crystal & symmetry & case & theory & result \\
\hline
Li3Cd2In3 & R3m & (0001) surface & r²SCAN+rVV10 & surface energy 0.56 J/m2 \\
Pt2Mo-type MoNi$_{2}$ & - & - & r²SCAN & magnetic moment 0.00 μB/atom \\